crystal	system	theory	heat of solution of Al on Mg's site [eV]	heat of solution of Al on Mg's site at saturation [eV]	change of volume by one atom of Al on Mg's site [Å³]	binding energy of Al on Mg's site with a vacancy [eV]
AlB2-type magnesium diboride	dilute limit of Al doping	r2SCAN	-0.08	0.14	-3.7	-0.05